First-principles data

compound  symmetry  theory  remark  energy of mixing from RbLi2InCl6 and RbLi2InBr6 in the R-3 structure [meV/atom]
RbLi2InBr5Cl  P1  DFT (LDA)  doubtful: it includes the strain energy of another functional's geometry  0.769
RbLi₂InBr₄Cl₂  #2  DFT-HSE06  doubtful: it includes the strain energy of another functional's geometry  0.182